Calculated properties

| Crystal | Symmetry | Case | Theory | Remark | Result |
|---|---|---|---|---|---|
| L12 Ag3In | - | substitutional Be impurity at the Ag site, substitution level 1/24 | PBEsol | - | average distance from the dopant site to its 12 nearest neighbors 2.856 Å; volumetric strain based on volume per atom -1.081 % |
| Ba2IrCu | #160 | substitutional Pt impurity at the Cu site, substitution level 1/7 | r2SCAN+SOC | doubtful: it includes the strain energy of another functional's geometry | substitution energy -1.16 eV |
| (10-10)-oriented Zr2RuGa3 surface | #194 | 13.5 Å thin film | r²SCAN | - | average nearest-neighbor distance 2.714 Å; distance between the top and bottom atomic planes of the slab 12.41 Å; closest atom–atom distance 2.526 Å |
| Co3Pd | I4/mmm | (100) surface, 7.2 Å film | r2SCAN+rVV10 | - | density of electronic states g(E) within roughly 0.2 eV on either side of the Fermi level 0.744 states/eV per atom; spin polarisation near the Fermi level -69.98 %; maximum local spin moment 2.132 μ_B |
| rutile VO2 | P42/mnm | Sn substituting for V, 1 in 8 | HSE06 | - | density of electronic states g(E) within roughly 0.4 eV on either side of the Fermi level 0.003 states/eV per atom; net magnetic moment of the simulation cell (spin only) 7 μ_B; maximum local spin moment 0.950 μ_B |
| ordered Ta0.875Nb0.125N | #5 | substitutional P impurity at the N site (site 4 of 4), substitution level 1/24 | PBEsol | - | substitution energy 3.05 eV |
| Co5Pd3 | #139 | neutral antisite Co on the Pd sublattice (next to 10 Co and 2 Pd), supercell of 32 atoms, under palladium-rich conditions | optB86b-vdW | doubtful: it includes the strain energy of another functional's geometry | ΔE_f -0.24 eV |
| CuIrS2 | P21/m | Ti substituting for Ir, 1 in 8 | HSE06 | - | calculated HOMO-LUMO energy gap ΔE_HL 1.534 eV; net magnetic moment of the simulation cell (spin only) 1 μ_B; maximum local spin moment 0.875 μ_B |
| RaSrS2 | #166 | - | r²SCAN | - | calculated widest gap in the density of states around E_F 2.738 eV; calculated HOMO-LUMO energy gap ΔE_HL 2.738 eV |
| K2PdNiH6 | #164 | substitutional Cu impurity at the Ni site, substitution level 1/6 | r2SCAN+rVV10 | - | density of electronic states g(E) within roughly 0.4 eV on either side of the Fermi level 0.102 states/eV per atom |
| In3Ga3S2Te4 | #8 | two-dimensional crystal, thickness of 2 layers | rVV10 | - | cleaving energy 0.33 J m-2 |
| Ba2PtPd3Ga4 | #21 | substitutional Li impurity at the Ga site (site 2 of 3), substitution level 1/12 | PBEsol | - | substitution energy 0.42 eV |
| PtNb2S4Se2 | #12 | two-dimensional crystal, thickness of 2 layers | PBEsol | - | vacuum work function 5.36 eV |
| Hf4AuGaN2 | #187 | - | HSE06 | - | calculated bandgap energy 0.00 eV |
| FrHPo | Amm2 | (010) surface, 6.2 Å film | PBEsol | - | surface energy 0.15 J m-2 |
| (100)-oriented In3P2As surface | #31 | 10.5 Å thin film | r²SCAN | - | calculated bandgap energy 1.29 eV |